Calculated properties

AlVSi7O18 (space group P1) was studied in r2SCAN+rVV10, where its E_form equals -2.99 eV atom⁻¹. A (1 0 -1)-oriented surface of CaGa4 (space group C2/m) was studied in r²SCAN, where its surface formation energy equals 0.64 J/m^2. The (01-12) surface of Y2W3O12 (space group R-3c) was studied in r²SCAN, where its ionization energy equals 8.26 eV. Within r2SCAN+U, SrMgVO5 (space group P212121) (remark: the magnetic order is undecided) is found to have a maximum on-site magnetic moment of 0.77 μB, a magnetisation μ_0M of 0.11 T and a min(E_non-FM) − E_FM of 0.0 meV per magnetic atom. Within r2SCAN+rVV10, BiScSe (space group P4/nmm) is found to have a rigidity modulus of 35 GPa and an E of 87 GPa. Within r2SCAN+rVV10, Mg4MoZn5Sn6As16 (space group P-4) is found to have a mass per unit volume of 4.95 g/cm^3 and a crystal binding energy relative to isolated atoms of 3.10 eV atom⁻¹. Interstitial H in CaTa2O6 (space group Pbcn) was studied in derived from HSE06, and from the study of a defect (r2SCAN, against HSE06's band edges), where its formation energy of H⁺ with the Fermi level at the H donor level equals 2.13 eV. Within r2SCAN+rVV10, SrIrF6 (space group R-3) (remark: the magnetic order is undecided) is found to have a maximum on-site magnetic moment of 0.52 μB, a magnetisation μ_0M of 0.10 T and a min(E_non-FM) − E_FM of 0.0 meV per magnetic atom. VSbO5 (space group C2/c) was studied in r²SCAN, where its E_form equals -1.98 eV atom⁻¹. Within r²SCAN, La2ZnO2Te2 (space group P42/nmc) is found to have a mass per unit volume of 6.31 g/cm^3, a decomposition energy (negative if stable) of 26 meV atom⁻¹ and a crystal binding energy relative to isolated atoms of 5.29 eV atom⁻¹. Within G0W0 from r2SCAN, TlYZnS3 (space group Cmcm) is found to have a calculated G₀W₀ quasiparticle band gap of 3.72 eV. Os4ZnAl6Si (space group P4mm) was studied in r²SCAN, where its E_form equals -0.53 eV atom⁻¹. NiThN2 (space group I4/mcm) (compare: mixture) was studied in LDA against the same mixture relaxed again, where its E(compound) − E(competing-phase mixture) in DFT-LDA equals 0.0 meV atom⁻¹. Ta2Se5 (space group P21/m) was studied in r2SCAN+rVV10, where its E_form equals -0.80 eV atom⁻¹. Within G0W0 from r2SCAN, CaHf2(CN2)2N2 (space group R-3m) is found to have a calculated G₀W₀ quasiparticle band gap of 3.88 eV. Within r2SCAN+rVV10, Ba3OTe2 (space group Pnma) is found to have a calculated band gap E_g of 2.18 eV. Within HSE, Li2NH (space group Pnma) is found to have a calculated band gap E_g of 4.02 eV. Mn3Ni8Ga5 (space group Pm-3m) was studied in r²SCAN, where its mass per unit volume equals 8.51 g/cm^3, its decomposition energy (negative if stable) equals 25 meV atom⁻¹, its crystal binding energy relative to isolated atoms equals 4.19 eV atom⁻¹ and its N(E_F) equals 0.65 per eV per atom. Cu2Ti5O11 (space group P-1) was studied in r²SCAN, where its E_form equals -2.79 eV atom⁻¹. Within a fit to the RPA's screening (on r2SCAN's bands), Zn2GeSiAs4 (space group I-4) is found to have an inverse screening length of 1.21 Å⁻¹. Within r2SCAN+rVV10, a (10-10)-oriented surface of TlIn7N8 (space group P3m1) is found to have a surface formation energy of 1.53 J/m^2. Within r2SCAN+U, the (010) surface of Sc2VO5 (space group P21/m) (on: anion) is found to have a H adsorption energy at an anion site of -0.35 eV. Within r2SCAN+rVV10, Bi3Mn2SbSeS7 (space group P21/m) is found to have an atomic volume of 23.0 Å³ per atom. Within r2SCAN+rVV10, a (0 1 0)-oriented surface of RbFeSe2 (space group C2/c) is found to have a surface formation energy of 0.20 J/m^2. Within LDA against the same mixture relaxed again, Al13O20 (space group C2/m) (compare: mixture) is found to have an E(compound) − E(competing-phase mixture) in DFT-LDA of 79 meV atom⁻¹. α-AgVO3 (space group C2/c) was studied in G0W0 from r2SCAN (with r2SCAN's spin-orbit coupling added), where its calculated lowest direct G₀W₀ quasiparticle gap including SOC equals 3.47 eV and its calculated energy difference between the lowest direct and fundamental quasiparticle gaps (G₀W₀ including spin–orbit coupling) equals 0.21 eV. Within r2SCAN+rVV10, Sc5BiSb4 (space group I4/m) is found to have an atomic volume of 25.5 Å³ per atom. WMoSe3S (space group P-6m2) was studied in HSE, where its calculated minimum direct band gap equals 1.14 eV, its calculated band gap in the presence of spin-orbit coupling equals 0.82 eV, its mass per unit volume equals 6.80 g/cm^3 and its decomposition energy (negative if stable) equals 9 meV atom⁻¹. SrMnO3 (space group R-3m) was studied in r2SCAN+U, where its rigidity modulus equals 56 GPa and its E equals 146 GPa. Within HSE, AgAs2O6 (space group C2/m) is found to have a calculated band gap E_g of 2.01 eV. Within r²SCAN, Ru2NbO6 (space group Cmmm) is found to have an atomic volume of 11.0 Å³ per atom. Within r²SCAN, the (100) surface of Ba2Ni2SnP (space group Cmc21) is found to have a surface formation energy of 0.52 J/m^2.